We ran HSEsol on the (001) face of Cs2PuO2Cl4 (C2/m) (17.7 Å slab) and found that its electron affinity (EA) is 4.80 eV. When neutral antisite Al on the Fe sublattice (next to 4 Al, 3 Co and 7 Fe) in Fe4CoAl2 (R-3m) (vs. pure elements, 28 atoms/cell) is calculated with PBEsol, the formation enthalpy is 0.03 eV. When Ag at the Cr position in L12 CrPt3 (substitution level 1/8) is calculated with BLYP (remark: doubtful: it includes the strain energy of another functional's geometry), the energy of substitution is 1.15 eV. We ran HSE06 on Zr at the vanadium position in spinel Mg2VO4 (substitution level 1/4) and found that its net spin magnetic moment per cell is 3 μB and its highest spin moment of any atom is 0.958 μB. We ran HSE06 on the (001) face of MgCo4Ge6 (I-42m) (12.9 Å slab) (remark: doubtful: it includes the strain energy of another functional's geometry) and found that its specific surface energy is 1.61 J m-2. We ran PBEsol on MgZr6Bi2 (P-62m) and found that its frequency of the lowest Γ-point optical mode (negative values denote imaginary frequencies) is 72.69 cm^-1. We ran optB88-vdW on Ir3PtNi4Si8 (Pm) and found that its electronic DOS in a window of about ±0.4 eV centered on the Fermi energy is 0.249 states/eV per atom. When Zr5RuCo4 (P4/mmm) is calculated with MACE-MPA-0 (machine-learned potential), the bulk modulus B0 is 136 GPa. We ran PBEsol on V5FeC2 (Pmn21) and found that its average volume per atom is 10.3 Å³/atom. When the (11-20) surface of CaPtP (P-6m2) (22.1 Å film) is calculated with HISS (remark: doubtful: it includes the strain energy of another functional's geometry), the specific surface energy is 1.22 J m-2. When a neutral vacancy on the S sublattice (site 1 of 7) in Nb3MoS7Se (R3m) (vs. pure elements, 36 atoms/cell) is calculated with r2SCAN+rVV10, the formation enthalpy is 3.58 eV. We ran DD-RSH-CAM on AgCl (R3m) and found that its computed largest gap near EF is 4.412 eV and its computed HOMO-LUMO gap is 4.412 eV. In experiments on AgCl (Fm-3m), the band gap is 3.33 eV. We ran r2SCAN on a neutral vacancy on the Bi sublattice in TiPd6Bi (P4/mmm) (32-atom simulation cell) and found that its electronic DOS in a window of about ±0.4 eV centered on the Fermi energy is 0.487 states/eV per atom. We ran AM05 on LuCuO2 (R-3m) and found that its conduction-band effective mass is 0.60 m_0. When the (010) face of Ba2SnBi2 (Immm) (11.1 Å slab) is calculated with HSE06, the computed band-gap energy is 0.00 eV. When a neutral vacancy on the Ti sublattice (site 3 of 4) in HfZrTi4N6 (P3m1) (vs. pure elements, 48 atoms/cell) is calculated with HSE06 (remark: doubtful: it includes the strain energy of another functional's geometry), the formation enthalpy is 3.06 eV. We ran r2SCAN+SOC on the neutral Ti self-interstitial in TiNbAlN (P-6m2) (32-atom simulation cell) and found that its electronic DOS in a window of about ±0.4 eV centered on the Fermi energy is 0.478 states/eV per atom. We ran r2SCAN on the (11-20) surface of BaZnGe (P63/mmc) (8.8 Å film) and found that its average distance from each atom to its closest neighbor is 2.720 angstrom, its extent of the slab's atomic coordinates along the surface normal is 6.938 angstrom and its shortest interatomic distance d_min is 2.388 angstrom. When the (001) face of Sc2Ge (P4/nmm) (7.4 Å slab) is calculated with PET-MAD-S 1.6 (machine-learned potential), the specific surface energy is 1.06 J m-2. We ran PET-MAD-S 1.6 (machine-learned potential) on Pb at the Ga position (next to 4 As) in Ga5As4Sb (I-4) (substitution level 1/20) and found that its energy of substitution is 1.49 eV. We ran PBEsol on Au at the Co position (next to 10 Co and 2 Cu) in Co6Cu (C2/m) (substitution level 1/30) and found that its electronic DOS in a window of about ±0.4 eV centered on the Fermi energy is 1.035 states/eV per atom, its near-EF spin polarization is -63.88 %, its net spin magnetic moment per cell is 46.79 μB and its highest spin moment of any atom is 1.671 μB. We ran r2SCAN on BaSr5Ti4O14 (Cmmm) and found that its mh* (harmonic average over directions) is 1.345 m_0 and its energy of mixing ΔE_mix (reference states: Sr3Ti2O7 and Ba3Ti2O7, both in space group I4/mmm) is 2.643 meV atom⁻¹. We ran LDA on Mg2Zn8Se2Te3S5 (Pm) (remark: doubtful: it includes the strain energy of another functional's geometry) and found that its ΔEf is -0.77 eV atom⁻¹. When ZrPdSn (P63/mmc) is calculated with r2SCAN, the electronic DOS in a window of about ±0.2 eV centered on the Fermi energy is 0.674 states/eV per atom.